Computed values

| Crystal | Space group | Case | measured | Theory | Result |
|---|---|---|---|---|---|
| FeCr2Te4 | C2/m | - | - | PBE | average volume per atom 22.8 Å³ per atom |
| rocksalt SnSe | - | (100) slab | - | PBE | γ_surf 0.17 J/m^2 |
| VBa2SeS4 | P-1, #2 | gap: HSE06, wavelength: 589, thickness: 500 | - | r²SCAN+rVV10 with independent particles and HSE06's gap, at long wavelengths | zero-frequency IPA refractive index n(0) 2.50; independent-particle birefringence Δn in the long-wavelength limit 0.152 |
| MnBeSiO4 | Pc, #7 | - | - | PBE | highest magnetic moment on any atom 4.00 Bohr magnetons; saturation magnetization 0.00 T; ferromagnetic stabilization energy relative to the lowest competing magnetic order -17 meV per magnetic atom |
| SrPt(CN)2 | R-3m | - | - | r2SCAN | magnetic moment per atom 0.00 μB per atom |
| Cr3Al5Mn4O16 | P2, #3 | - | - | r2SCAN | theoretical density 4.50 g/cm^3; energy relative to competing phases -1 meV/atom; atomisation energy per atom 5.82 eV per atom |
| SnCaK2O4 | P2/m, #10 | gap: HSE06, wavelength: 589, thickness: 500 | - | an independent-particle absorption spectrum (r²SCAN, shifted to HSE06's gap) | computed blueshift of the optical absorption onset from the electronic band gap 0.25 eV; polarization anisotropy of the absorption onset 0.50 eV; α at λ = 589 nm 0.00 per μm; photovoltaic efficiency limit for an absorber thickness of 500 nm 0.3 %; refractive index at a wavelength of 589 nm 1.83; birefringence Δn at 589 nm 0.060 |
| Cu2Pb2OF6 | P1, #1 | - | - | r2SCAN | average volume per atom 14.6 Å³ per atom |
| L21 MnPd2Ge | - | - | saturation moment per atom = 0.8 μB | r2SCAN | highest magnetic moment on any atom 4.11 Bohr magnetons; saturation magnetization 0.85 T; absolute value of the spin polarization at E_F 6 %; ferromagnetic stabilization energy relative to the lowest competing magnetic order 29 meV per magnetic atom |
| n = 3 Ruddlesden-Popper Pb3Ba4O10 | - | - | - | r2SCAN | heat of formation -2.03 eV per atom |
| Tl4Pd3NaCs2 | R3m, #160 | - | - | r2SCAN | average volume per atom 31.6 Å³ per atom |
| Cr3Fe2Cu5O10 | C2/m, #12 | - | - | r²SCAN+U | magnetic moment per atom 0.00 μB per atom |